{"formula": "Pt₃Sn/Pt(111) under −1% strain at 150 °C", "xc": "RPBE energies in a Boltzmann average over cells with 0 to 3 CO", "θ_CO [ML]": 0.14}
{"formula": "Pt/Ru(0001) at 90 °C", "xc": "RPBE energies in a Boltzmann average over cells with 0 to 3 CO", "θ_CO [ML]": 0.035}